crystal & space group & system & functional & result \\
\hline
Y4SiTe2Se & No. 10 & - & r2SCAN+rVV10 & perceptual lightness L* 62; CIE 1976 a* coordinate 0.00; CIELAB yellow-blue coordinate b* 3; C* value in CIELAB color space 3 \\
Sr2YUO6 & P21/c & - & HSE06 & theoretical VBM–CBM gap 3.96 eV \\
V4AuC2S & No. 187 & - & r²SCAN & ħω_p 3.36 eV; Fermi-surface rms average of v_F 2.61 ×10⁵ m/s; resistivity–mean free path product (ρλ) 13.0 ×10⁻¹⁶ Ω m²; minimum plasma frequency 2.66 eV; Drude plasma energy (maximum over directions) 3.66 eV; ρ × λ (best axis) 10.9 ×10⁻¹⁶ Ω m² \\
CaCo2Ge2 & No. 129 & - & r²SCAN & formation enthalpy -0.30 eV/atom \\
Ca(SH)Br & No. 186 & - & r2SCAN+rVV10 & hole eff. mass (ab plane) 2.1 m0; m_h* (∥ c) 4.2 m0 \\
calcium lanthanum sulfide & No. 122 & - & r²SCAN & E(VB) − E(VB−1) 0.00 eV \\
La3Ta2O2N5 & No. 139 & - & r²SCAN & elastic tensor component C11 321 GPa; elastic tensor component C12 142 GPa; elastic tensor component C13 140 GPa; elastic tensor component C33 345 GPa; elastic tensor component C44 98.4 GPa; elastic tensor component C66 115 GPa \\
Rb2Th(BO3)2 & No. 166 & - & r²SCAN & n(Rb 4p) per atom summed over filled states 6.0; centroid of the occupied Rb 4p PDOS (E_VBM = 0) -9.44 eV; n(Th 6d) per atom summed over filled states 1.5; centroid of the occupied Th 6d PDOS (E_VBM = 0) -3.47 eV; n(Th 5f) per atom summed over filled states 0.7; centroid of the occupied Th 5f PDOS (E_VBM = 0) -2.26 eV \\
SrAg2ZrF8 & Pmmm & - & r²SCAN & cell volume per atom 14.6 Å³/atom \\
ZrS2IBr & No. 2 & - & r2SCAN+rVV10 & n(Zr 4d) per atom summed over filled states 2.7; n(S 3p) per atom summed over filled states 4.2; centroid of the occupied S 3p PDOS (E_VBM = 0) -3.22 eV; n(I 5p) per atom summed over filled states 5.3; centroid of the occupied I 5p PDOS (E_VBM = 0) -1.75 eV; n(Br 4p) per atom summed over filled states 5.3 \\
CoMnP2O7 & No. 1 & - & r2SCAN+U & splitting between the top valence band and the next same-spin band 0.52 eV \\
K2MnU3O11 & No. 167 & - & r2SCAN+U & conduction-band density-of-states effective mass 32 m0; 300 K effective density of conduction-band states N_C 4.6e+21 cm⁻³; energy distance to the next-lowest conduction band with the same spin orientation 0.00 eV; ΔE from CBM to opposite-spin CBM 0.03 eV; m_h* 4.0 m0; valence-band density-of-states effective mass 3.4 m0 \\
Sr3PtAg & P21/c & - & r²SCAN & N_4d(E_F) of Sr in states/(eV·Sr atom) 0.52; N_5d(E_F) of Pt in states/(eV·Pt atom) 0.098; N_4d(E_F) of Ag in states/(eV·Ag atom) 0.021 \\
Sc4C2TeS & P-6m2 & - & r²SCAN & bulk modulus K 119 GPa \\
Y6Bi5Sb & No. 12 & recoil-free γ-ray resonance absorption by antimony-121 & r2SCAN+rVV10 & Sb Mössbauer isomer shift with respect to InSb 1.51 mm/s; antimony nuclear quadrupole coupling e²Qq -0.07 mm/s \\
NiTeO4 & No. 14 & - & r2SCAN+U & electron effective mass 0.43 m0 \\